When monoclinic C16H12Se2 (P21) is calculated with r²SCAN+D3(BJ), the formation energy is -0.01 eV/atom.
We ran PBEsol on orthorhombic CaGeTe2 (Imma) and found that its formation energy is -0.81 eV/atom.
We ran r2SCAN on tetragonal CrGeAl2 (I4/mmm) and found that its formation energy is -0.03 eV/atom.
We ran TM on rhombohedral ZnCu2RuSc4 (R-3m) (remark: doubtful: it includes the strain energy of another functional's geometry) and found that its formation energy is -0.34 eV/atom.